Within optB88-vdW, BiPd in Cmc2$_{1}$, orthorhombic (+1.6% isotropic strain within the (100) plane) is found to have a density of states within about 0.4 eV of the Fermi level of 0.451 states/eV per atom.

Within vdW-DF-cx, FeTaSe$_{4}$ in P$\bar{6}$m2, hexagonal (non-spin-polarized) is found to have a density of states within about 0.4 eV of the Fermi level of 0.852 states/eV per atom.

Within DFT (PBEsol), TiWCo4 in R-3m is found to have a density of states within about 0.4 eV of the Fermi level of 1.490 states/eV per atom, a spin polarisation near the Fermi level of -10.59 % and a largest spin moment on one atom of 0.386 μB.

In$_{2}$GaAlO$_{4}$ in P312, trigonal was studied in DFT (PBE) (remark: doubtful), where its density of states within about 0.4 eV of the Fermi level equals 0.042 states/eV per atom.

Within DFT (PBEsol), HfZrTi$_{2}$Ge$_{4}$Si$_{4}$ in C222, orthorhombic (-0.75% strain applied along the [010] axis) is found to have a density of states within about 0.4 eV of the Fermi level of 0.345 states/eV per atom, an energy relative to the unstrained cell of 1.041 meV/atom and a uniaxial stress, positive in tension of -2.505 GPa.

Within rev-vdW-DF2, TaW$_{2}$MoSe$_{8}$ in Pmm2, orthorhombic (+1% isotropic strain within the (010) plane) (remark: doubtful) is found to have a density of states within about 0.4 eV of the Fermi level of 0.254 states/eV per atom.

CoPtNi6Si4 in Pm (+1.6% uniaxial strain along [010], other dimensions held) was studied in vdW-DF-C09, where its density of states within about 0.4 eV of the Fermi level equals 0.459 states/eV per atom.

Al2NAs in Pm (on the lattice of Ga2NAs) was studied in DFT (r2SCAN), where its density of states within about 0.4 eV of the Fermi level equals 0.035 states/eV per atom.